Computed values

H-terminated Si(111) with one H per top-layer Si atom, etch step (*Si)3SiBr + Br(g) → (*Si)2SiBr2 + *Si• (Br• breaking the Si-Si back bond), 1.15 nm² supercell / r2SCAN+rVV10 (remark: without the halogen atom's spin-orbit coupling) / ZPE correction to E_ads before reaction 0 eV
α-cristobalite SiO2(101) with 4.9 single silanols per nm², reaction O-Hf(NEtMe)3* + NH2 → O-Hf(NEtMe)2(NMeCHMe)* + NH3 (hydrogen abstraction by a radical; following O-H* + Hf(NEtMe)4 → O-Hf(NEtMe)3* + HNEtMe; the grafted Hf is bonded to one O and one OH of the surface), 1.63 nm² cell / r2SCAN+rVV10 / ZPE(adsorbed state before reaction) − ZPE(separated reactants) 0.04 eV / change in the reaction energy on including ZPE, for separated reactants going to separated products 0.04 eV
bare a-HfO2 slab, ligand transfer O* + SiF4 → O-SiF3* + F*, which hands F to a top Hf atom (originally bonded to 5 O), 1.19 nm² supercell / r2SCAN+rVV10 (remark: a ligand has nearly transferred in the adsorbed state; one patch of a glass that a learned potential made) / ZPE correction to E_ads before reaction 0.03 eV
β-Si3N4(0001) bearing 6.0 NH2 groups and 6.0 NH groups per nm², reaction N-MoCl4* + N2H4 → N-MoCl3(NHNH2)* + HCl (co-reactant's ligand exchange; following N-H* + MoCl5 → N-MoCl4* + HCl; the grafted Mo is bonded to one N of the surface; one surface proton has also moved), 1.50 nm² supercell / r2SCAN+rVV10 / ZPE(adsorbed state before reaction) − ZPE(separated reactants) 0.09 eV / change in the reaction energy on including ZPE, for separated reactants going to separated products -0.11 eV